Calculated properties

[HSEsol] La4RuAu3 (Pmm2): density of states within about 0.2 eV of the Fermi level = 0.565 states/eV per atom
[OFR2] KPbTa2O6 (No. 225): density of states within about 0.2 eV of the Fermi level = 0.250 states/eV per atom
[LDA] Mn2CrIr2CuGa2 (No. 115) (remark: doubtful): density of states within about 0.2 eV of the Fermi level = 0.592 states/eV per atom, spin polarisation near the Fermi level = 34.45 %, largest spin moment on one atom = 2.833 μB
[PBEsol] Ni4Pt5Cu (No. 123): density of states within about 0.2 eV of the Fermi level = 1.370 states/eV per atom, spin polarisation near the Fermi level = -40.97 %, largest spin moment on one atom = 0.739 μB
[optB88-vdW] WTi2Si2C5 (R3m): density of states within about 0.2 eV of the Fermi level = 0.341 states/eV per atom
[r2SCAN] AlB2-type WB2: density of states within about 0.2 eV of the Fermi level = 0.443 states/eV per atom, mean Fermi velocity = 7.521 10⁵ m/s, shear modulus (Hill average) = 161.5 GPa, Young's modulus (Hill average) = 419.3 GPa, elastic constant C11 = 648.6 GPa, elastic constant C12 = 153.6 GPa
[PBEsol] TaNbRuCo3 (No. 160), (11-20) plane strained biaxially by +1.6%: density of states within about 0.2 eV of the Fermi level = 1.489 states/eV per atom, spin polarisation near the Fermi level = -2.68 %, largest spin moment on one atom = 0.276 μB, energy relative to the unstrained cell = 8.614 meV/atom, mean in-plane stress, positive in tension = 6.857 GPa
[HSEsol] Lu4AuCu2Ga (No. 166): density of states within about 0.2 eV of the Fermi level = 0.530 states/eV per atom
[rev-vdW-DF2] WHfS4 (No. 187), fixed WMoS4 cell: density of states within about 0.2 eV of the Fermi level = 0.167 states/eV per atom, shear modulus (Hill average) = 23.32 GPa, Young's modulus (Hill average) = 63.21 GPa, elastic constant C11 = 207.0 GPa, elastic constant C12 = 108.0 GPa, elastic constant C13 = 22.00 GPa
[r2SCAN] CaLa2Zn6 (No. 191), +1.5% strain along [0001], no Poisson relaxation: density of states within about 0.2 eV of the Fermi level = 0.731 states/eV per atom, energy relative to the unstrained cell = 0.825 meV/atom, uniaxial stress, positive in tension = 0.913 GPa
[r2SCAN] CrB-type NbB (Cmcm), +1% biaxial strain in the (010) plane: density of states within about 0.2 eV of the Fermi level = 0.228 states/eV per atom, mean Fermi velocity = 5.978 10⁵ m/s, energy relative to the unstrained cell = 4.313 meV/atom, mean in-plane stress, positive in tension = 6.102 GPa
[AM05] Cr7Pb (No. 139) (remark: doubtful): density of states within about 0.2 eV of the Fermi level = 0.511 states/eV per atom, spin polarisation near the Fermi level = -48.92 %, largest spin moment on one atom = 1.782 μB
[PBEsol] Sr2ErPt4Ga3 (No. 115): density of states within about 0.2 eV of the Fermi level = 1.018 states/eV per atom, spin polarisation near the Fermi level = -50.24 %, largest spin moment on one atom = 2.556 μB
[PBEsol] Ag4Sn (No. 12), (100) plane strained biaxially by +3.6%: density of states within about 0.2 eV of the Fermi level = 0.262 states/eV per atom, mean in-plane stress, positive in tension = 1.685 GPa
[r²SCAN+D3(BJ)] CdV2S6 (C2/m) (remark: doubtful): density of states within about 0.2 eV of the Fermi level = 0.323 states/eV per atom
[PBEsol] PtCo2NiGe4 (No. 6): density of states within about 0.2 eV of the Fermi level = 0.327 states/eV per atom